We ran MACE-MPA-0 (machine-learned potential) on Cu1 Ti5 (space group Cmmm) (remark: doubtful: it relaxed to a cell whose proportions differ from the given one's by over 8%) and found that its energy of formation is 0.01 eV/atom.

When TaNbNi4Al6 (space group I4/mmm) is calculated with DFT-PBEsol, the density of states within about 0.4 eV of the Fermi level is 0.425 states/eV per atom, the shear modulus (Hill average) is 82.65 GPa, the Young's modulus (Hill average) is 213.2 GPa, the elastic constant C11 is 267.2 GPa, the elastic constant C12 is 105.8 GPa and the elastic constant C13 is 142.0 GPa.

We ran DFT-PBEsol on Cl2 F2 K1 V1 (space group P4/mmm) and found that its energy of formation is -2.23 eV/atom.

We ran DFT (LDA) on Ag2InF5 (space group Immm) and found that its mean electron mass is 0.45 m_e.